DFT results

Task: estimate the r²SCAN-D4//ωB97X-D3(BJ) result for the dissociative attachment process e + GeHBr → H⁻ + GeBr in the gas phase (remark: not checked against measurements).
Answer: thermodynamic threshold energy at 0 K 2.02 eV

Q: What does transition-state theory on rev-vdW-DF2//r²SCAN+rVV10 give for the reaction Hf(NMe2)4 → C8H23HfN4* + H* (by C-H scission; Hf(NMe2)4 = tetrakis(dimethylamido)hafnium) at a full inhibitor layer of trimethoxy(phenyl)silane (bound by SiPh(OMe)3 → SiC9H13O3* + ½ H2; 1.3 per nm²) on clean W(110) (10 Pa gas pressure, 1.48 nm² cell) (remark: not checked against measurements; other bonds change too; with estimated vibrations)?
A: The log10 of the rate constant of the reverse reaction in s⁻¹ at 250 °C is 0.0.